gas-phase dissociation AlH(SMe)⁻ → AlH + SMe⁻ by ωB97M-V//ωB97X-D3(BJ) (remark: not checked against measurements) → energy change on dissociation at 0 K 2.01 eV
α-cristobalite SiO2(101) with 4.9 single silanols per nm², band of the O-H stretch of OH bonded to Hf (the 2nd highest in wavenumber of 3 such; one mode per cell) at the reacting site before the step Hf-O-H* + SiH3(NiPr2) → Hf-O-SiH3* + HNiPr2 (earlier: HfCl4 binds at O-H and loses Cl as HCl, then H2O replaces the grafted group's Cl with OH, releasing HCl (three times)), 1.6 nm² cell by PBEsol (remark: such values missed their lab check in r2SCAN+rVV10) → harm. freq. 3752 cm-1
LaF₃ surface with (0001) orientation, reaction La* + F* + SiI4(g) → LaI* + SiFI3(g) at a top La atom (originally bonded to 9 F), 1.33 nm² supercell by ωB97M-V//r2SCAN+rVV10 (remark: not checked against measurements) → ΔE_uptake of the ligand -0.80 eV
gas-phase dissociation V(OiPr)2⁺ → V(OiPr) + OiPr⁺ (rearranged) by ωB97M-V//ωB97X-D3(BJ) (remark: not checked against measurements) → energy change on dissociation at 0 K 3.49 eV
Ta in place of one Al atom 2.1 Å below the Al/Ni-terminated NiAl(110) surface by rev-vdW-DF2 → Ta height above the topmost atoms of the clean surface -2.03 Å, off-site displacement of Ta 0.09 Å, shortest Ta–Ni distance 2.44 Å, shortest Ta–Al distance 2.91 Å, Bader net atomic charge Q(Ta) 0.99 e, maximum host-atom displacement 0.12 Å
the gas-phase addition MoO2Cl2 + BH3 → MoH(O)(BH2O)Cl2 by transition-state theory with Eckart tunneling on r2SCAN-D4//ωB97X-D3(BJ) (remark: not checked against measurements; in ωB97M-V at 300 °C it's limited by collisions, so only an upper bound; overstated, as the saddle lies below the reactants; may be far slower at low pressure) → log₁₀[k∞(100 °C)/(cm³ molec⁻¹ s⁻¹)] -9.2, log₁₀[k∞(200 °C)/(cm³ molec⁻¹ s⁻¹)] -9.2, log₁₀[k∞(300 °C)/(cm³ molec⁻¹ s⁻¹)] -9.2, log₁₀[k∞(400 °C)/(cm³ molec⁻¹ s⁻¹)] -9.4
t-Hf₀.₅Zr₀.₅O₂ (001) slab in vacuum (P42/nmc, 12 cation layers), Miller indices referred to a 3.6 × 3.6 × 5.2 Å cell, alternating Hf and Zr planes, clean surface by one-shot HSE06 on r2SCAN+rVV10 orbitals and geometries (remark: not checked against measurements) → surface energy γ (mean of both faces) 1.30 J/m², energy with respect to the bulk monoclinic (P21/c) phase 298.7 meV per cation, bulk energy of the parent phase with respect to monoclinic P21/c bulk 125.5 meV per cation
gas-phase dissociative electron attachment e⁻ + TiCl3(NHMe) → TiCl3⁻ + NHMe by r2SCAN-D4//ωB97X-D3(BJ) (remark: not checked against measurements) → thermochemical threshold at 0 K 1.50 eV
bare Cu(111) surface, reaction Ru(EtCp)2 → Ru(EtCp)* + EtCp* (Ru(EtCp)2 = bis(ethylcyclopentadienyl)ruthenium) at a full inhibitor layer of acetic acid (bound by AcOH → C2H3O2* + ½ H2; 6.7 per nm²), less one molecule per cell,, surface cell area 1.48 nm² by optB88-vdW//r2SCAN+rVV10 (remark: not checked against measurements; a product has no bond to the surface, and might desorb; the inhibitors move aside, over an unknown barrier) → ΔEr for forming the adsorbed products from the non-interacting reactants 1.46 eV
adsorbate-free MgO(100), reaction MgCl2(PMe3)2* + 2 H* (on O) → Mg vacancy holding 2 H + MgCl2(PMe3)2(g) at a top Mg atom (originally bonded to 5 O), 1.41 nm² supercell by r2SCAN+rVV10 (remark: not checked against measurements; a state may be metastable) → energy required for desorption of the etch product 2.73 eV
wet-etch step in which aqueous F⁻ breaks the Ge-N bond of Ge(OH)₃-NHGe(OH)₃ (a surface cluster model of surface-oxidized germanium nitride), 3 additional explicit water molecules, 1 M etchant, associative mechanism by r2SCAN-D4/SMD//B3LYP-D4 (remark: this method missed its lab check; in ωB97M-V/SMD it lies below a neighboring minimum, so is no barrier from that side) → Gibbs free energy change at 25 °C from the isolated reactants to the third transition state (transfer of hydrogen) 0.0 kJ mol⁻¹
Sc-for-Hf substitution at the (010)-plane 180° ferroelectric domain wall in o-phase (Pca2_1) Hf₀.₅Zr₀.₅O₂, tetragonal pattern preserved, polar layers aligned, layered cation ordering alternating along c, charge state -1, defect at (0, 0, 0) in the nonpolar parent cell, one defect per 53 Å² of wall area, wall motion with O remaining inside its cation tetrahedron by r2SCAN on r2SCAN+rVV10 geometries (remark: not checked against measurements) → total barrier to moving the same area of domain wall with no defect present 0.158 eV
amorphous Ta₂O₅ with 4.7 OH per 100 Å² of surface, reaction [C2H5O]* + Hf(NMe2)4 → NMe2* + [C2H5O]Hf(NMe2)3 (Hf(NMe2)4 = tetrakis(dimethylamido)hafnium) at a full inhibitor layer of ethanol (bound by EtOH + OH* → C2H5O* + H2O; 4.7 per nm²), 1.27 nm² periodic slab, gas held at 10 Pa by transition-state theory on ωB97M-V//r2SCAN+rVV10 (remark: not checked against measurements; from a constrained structure, not a true saddle; in the adsorbed product the ligand only bridges to the surface; one patch of a glass that a learned potential made; the products lie above the transition state; the slab has a lower form; with estimated vibrations) → log10 of the site-normalized net reaction rate in s⁻¹ at 150 °C, with competing channels neglected -1.2, log10 of the site-normalized net reaction rate in s⁻¹ at 250 °C, with competing channels neglected -2.2, log10 of the site-normalized net reaction rate in s⁻¹ at 350 °C, with competing channels neglected -3.0
T-phase (P4mm) PbTiO₃ (001) layer between two grounded Pd (001) contacts, 17 cation planes thick, ending in TiO2, fcc Pd strained to fit the film, abrupt single-domain model by r2SCAN+rVV10 (remark: not checked against measurements) → out-of-plane strain at the film center relative to bulk with the same in-plane lattice parameters -2.0 %, mean cation–anion relative polar displacement along the plane normal in the bulk 0.41 Å
the reaction CHCHCCHCHC* → CCHCHC* + C2H2* on Co(0001) by optB88-vdW//rev-vdW-DF2 (remark: not checked against measurements) → ΔrE for separately adsorbed species -0.21 eV
amorphous indium gallium zinc oxide with an atomic ratio of In:Ga:Zn = 2:2:1, Ga atom (bonded to 4 O at 1.80 to 1.87 Å), defect-free, melt-quenched sample 4 by r2SCAN (remark: such values missed their lab check; a learned potential made the glass) → C_Q (e²qQ/h) of ⁷¹Ga 13.7 MHz, electric field gradient asymmetry parameter 0.31
bare Ru(0001) surface, reaction HfCp(NMe2)3 → C11H22HfN3* + H* (by C-H scission; HfCp(NMe2)3 = (cyclopentadienyl)tris(dimethylamido)hafnium) at a full inhibitor layer of butylamine (bound by BuNH2 → C4H10N* + ½ H2; 2.5 per nm²), less one molecule per cell,, 1.57 nm² periodic slab, gas held at 10 Pa by transition-state theory on rev-vdW-DF2//r2SCAN+rVV10 (remark: not checked against measurements; an unconfirmed saddle; with estimated vibrations) → Arrhenius activation energy referenced to the adsorbed state at 250 °C 0.73 eV, log10 of the first-order rate constant for reaction of the adsorbed species, in s⁻¹, at 250 °C 6.0, log kb (base 10, backward reaction, s⁻¹) at 250 °C 7.0, log10 γ (γ = reaction probability per collision) at 250 °C -0.6
4H-SiC, B_Si–V_Si complex, hh configuration (hexagonal Si site + hexagonal Si site), total magnetic moment 3 μB for q = -2 and 2 μB for q = -3, metastable configuration for q = -3 by HISS (remark: the spin is unsure; the pair isn't bound at some charges; such values missed their lab check) → Franck–Condon relaxation energy in charge state -2 after a vertical transition from charge state -3 0.40 eV, electron–phonon coupling strength (Huang–Rhys factor) in charge state -2, from the geometry of charge state -3 5.6, effective phonon energy at charge -2, -2/-3 configuration coordinate 63 meV, Franck–Condon relaxation energy in charge state -3 after a vertical transition from charge state -2 0.42 eV, electron–phonon coupling strength (Huang–Rhys factor) in charge state -3, from the geometry of charge state -2 5.5, effective phonon energy at charge -3, -2/-3 configuration coordinate 68 meV
monoclinic ZrO₂ in P21/c symmetry with an Si fraction of 12.5% on the cation sites, dopants occupying neighbouring cation planes in turn, the planes normal to c of the polar phase, supercell of Zr₂₈Si₄O₆₄, σij = 0 for all components by PBEsol (remark: not checked against measurements; the monoclinic phase is strongly distorted) → mean high-frequency relative permittivity 5.10
gaseous GaH3(NHMe2), name: (dimethylamine)trihydridogallium by PBE0-D3(BJ)//ωB97X-D3(BJ) (remark: not checked against measurements; the ion is at best metastable; a dipole-bound anion wouldn't show in this basis) → adiabatic electron affinity (anion is a weakly bound complex of fragments) -0.39 eV
wurtzite ZnO, point defect Na_Zn, q = -1, defect density 1×10²⁰ cm⁻³, without phonon-carrier scattering by PBEsol (partly with r2SCAN force constants) + T-matrix and Boltzmann transport (remark: the same calculation in r2SCAN missed its lab check on dopants that give free carriers) → average phonon-defect scattering rate at 1.5 THz due to the mass difference only 0.36 ns⁻¹, average phonon-defect scattering rate at 2 THz due to the mass difference only 1.1 ns⁻¹, average phonon-defect scattering rate at 3 THz due to the mass difference only 10 ns⁻¹, average phonon-defect scattering rate at 4 THz due to the mass difference only 28 ns⁻¹
gaseous tBuI, name: tert-butyl iodide by ωB97M-V//ωB97X-D3(BJ) → change in cation energy upon geometry optimization from the neutral structure -0.15 eV
H-passivated Si(100)-2×1 with each dimer atom bonded to one H, reaction Si-H* + Ru(cymene)(chd) → Si-Ru(chd)(cymene·H)* (Ru(cymene)(chd) = (1,3-cyclohexadiene)(p-cymene)ruthenium), surface cell area 1.18 nm² by rev-vdW-DF2//r2SCAN+rVV10 (remark: not checked against measurements; the product is barely a minimum) → ΔEr for forming the adsorbed products from the non-interacting reactants 0.34 eV
gaseous Mo(NtBu)Br⁻, triplet, anion of: bromo(tert-butylimido)molybdenum by ωB97X-D3(BJ) → r(Mo-N) 1.728 Å, r(Mo-Br) 2.539 Å, Br-Mo-N bond angle 175 deg
monoclinic ZrO2 (space group P21/c), In on Zr's site, net spin 2 μB at charge +1 and 1 μB at charge 0 by HSE06 (remark: the same atoms are lower as another defect; the host also self-traps holes; such energies were too low in their lab check) → vertical optical transition energy for hole ionization at q = +1 1.64 eV
Al(CH3CH(CH2)CH3)2Cl adsorbed on Al-terminated Al3Ti(110) by optB88-vdW//rev-vdW-DF2 (remark: the same calculation in rev-vdW-DF2 missed its lab check; some starts fell apart, so it may be short-lived) → binding energy to the surface (negative if bound) -1.49 eV, reaction energy to form it from solid aluminum and gaseous CH₄, HCl and H₂ 2.28 eV
B3 V2 (space group Cmcm), Fuchs–Sondheimer p = 0, no grain-boundary scattering, averaged over orientations by PBEsol + a Boltzmann size-effect model (remark: not checked against measurements; its bulk resistivity comes from a calculation that missed its lab check) → film resistivity ρ at t = 5 nm, T = 295 K 22.1 μΩ-cm, film resistivity ρ at t = 10 nm, T = 295 K 17.0 μΩ-cm, film resistivity ρ at t = 20 nm, T = 295 K 14.2 μΩ-cm, film resistivity ρ at t = 50 nm, T = 295 K 12.6 μΩ-cm
the reaction SiClN(C(CH3)(NCH3))(CH3)* → Me-amd* + SiCl* on Si-terminated NiSi2(111), Me-amd: N,N'-dimethylacetamidinate by harmonic transition-state theory on r2SCAN+rVV10//rev-vdW-DF2 (remark: the same calculation in rev-vdW-DF2 missed its lab check on barriers) → log10 kf(200 °C) in s⁻¹ 2.5, log10 kf(300 °C) in s⁻¹ 4.4, log10 kf(400 °C) in s⁻¹ 5.7, log10 of the backward rate constant in site⁻¹ s⁻¹ at 300 °C and unit coverages 5.9
a 5-atom Cu cluster on fluorinated α-Al2O3(0001), with 15.3 bridging F per nm², lowest heaped or upright form by r2SCAN+rVV10 → closest Cu···Cu contact within the cluster 2.28 Å, d_min to surface F 2.12 Å, qB(cluster) 0.06 e, net Hirshfeld spin moment of the cluster 1.0 μ_B, cluster–substrate binding energy excluding the relaxation of the detached cluster (positive = bound) 0.65 eV
bixbyite In₂O₃, point defect Ta_In, C2 site of the In sublattice, net charge +2, ignoring scattering by free electrons and holes by PBEsol (partly with r2SCAN force constants) + T-matrix and Boltzmann transport (remark: the same calculation in r2SCAN missed its lab check on dopants that give free carriers; the defect's scattering is probably a little low) → defect concentration for a 10% reduction in lattice thermal conductivity at 300 K 9.3e+19 per cm³
Ga-substituted wurtzite Al₀.₇₅Sc₀.₂₅N (16.7% cation-site substitution), (0001) thin film under -2% biaxial strain, one quasirandom Al₂₈Sc₁₂Ga₈N₄₈ supercell by HSE06 on r2SCAN+rVV10 geometries (remark: this method missed its lab check) → theoretical energy gap (counting any defect levels) 4.90 eV
YPb2 (space group Cmcm), r2SCAN structure, axes c < a < b by HSE06 → G/A (ballistic) across (001) 0.600 ×10¹⁵ S/m², G/A (ballistic) across (100) 0.463 ×10¹⁵ S/m², G/A (ballistic) across (010) 0.402 ×10¹⁵ S/m², G/A (ballistic) across (110) 0.461 ×10¹⁵ S/m², G/A (ballistic) across (101) 0.518 ×10¹⁵ S/m², G/A (ballistic) across (011) 0.593 ×10¹⁵ S/m²